First-principles data

HSE06 run on Bi(NO3)(SeO3) (C2/c) finished: calculated single-layer band gap = 5.01 eV
r2SCAN+rVV10 run on Bi2Te3 (dibismuth tritelluride) (Pnma) finished: calculated single-layer band gap = 1.33 eV, calculated minimum direct band gap of the monolayer = 1.43 eV, calculated E_g (monolayer, with SOC) = 0.58 eV
r2SCAN+rVV10 run on Ti3VSe8 (R-3m) finished: calculated single-layer band gap = 0.00 eV
HSE06 run on GeSb (germanium antimonide) (R-3m) finished: calculated single-layer band gap = 1.10 eV
HSE06 run on GeSe (germanium(II) selenide) (R-3m) finished: calculated single-layer band gap = 3.03 eV
HSE06 run on Bi2Te2Se (R-3m) finished: calculated single-layer band gap = 1.35 eV
HSE06 run on Sc2S2BrCl (Pmm2) finished: calculated single-layer band gap = 3.18 eV
HSE06 run on Pb2SeBr2 (R-3m) finished: calculated single-layer band gap = 2.23 eV
r2SCAN+rVV10 run on TaSe3 (tantalum triselenide) (Pmmn) finished: calculated single-layer band gap = 0.00 eV
HSE06 run on RaRe2O8 (P-3m1) finished: calculated single-layer band gap = 6.02 eV
HSE06 run on FeSbO2At (P2_1/m) finished: calculated single-layer band gap = 2.10 eV
HSE06 run on SrSb2F12 (C2) finished: calculated single-layer band gap = 7.56 eV
r2SCAN+U+rVV10 run on MnVBr4 (P2/m) finished: calculated single-layer band gap = 3.19 eV, calculated minimum direct band gap of the monolayer = 3.23 eV
r2SCAN+rVV10 run on Pd5AlI2 (I4/mmm) finished: calculated single-layer band gap = 0.00 eV
HSE06 run on ordered Sn0.5Ge0.5S (Pmc2_1) finished: calculated single-layer band gap = 2.06 eV
HSE06 run on SrSbSe2F (P4/nmm) finished: calculated single-layer band gap = 0.22 eV
HSE06 run on Ba3Te2 (R-3m) finished: calculated single-layer band gap = 0.00 eV
HSE06 run on Na2TeCl6 (R-3) finished: calculated single-layer band gap = 4.00 eV
HSE06 run on Sn2Te5 (C2/m) finished: calculated single-layer band gap = 1.53 eV
HSE06 run on ZrTeS4 (P2/m) finished: calculated single-layer band gap = 1.80 eV
r2SCAN+rVV10 run on Ba2NiCu2 (R-3m) finished: calculated single-layer band gap = 0.00 eV
HSE06 run on Na2SnBr6 (P-31m) finished: calculated single-layer band gap = 3.51 eV
r2SCAN+rVV10 run on C5H9LiO2 (P2_1/c) finished: calculated single-layer band gap = 5.72 eV
r2SCAN+rVV10 run on CrAsTe4 (P2/m) finished: calculated single-layer band gap = 0.00 eV
HSE06 run on NaBNH5 (NaAB) (Pbca) finished: calculated single-layer band gap = 5.07 eV
HSE06 run on Re2Se3S (P-1) finished: calculated single-layer band gap = 1.89 eV
r2SCAN+rVV10 run on GdPSeS3 (P2_1/m) finished: calculated single-layer band gap = 2.32 eV
HSE06 run on CdSnSCl2 (Cmcm) finished: calculated single-layer band gap = 3.92 eV
HSE06 run on AsP3 (Pm) finished: calculated single-layer band gap = 1.50 eV
r2SCAN+U+rVV10 run on NiSeO3 (nickel(II) selenite) (C2/m) finished: calculated single-layer band gap = 3.45 eV
HSE06 run on MgCr2F12 (P-1) finished: calculated single-layer band gap = 2.79 eV
HSE06 run on MnGe2I6 (P-31m) finished: calculated single-layer band gap = 3.16 eV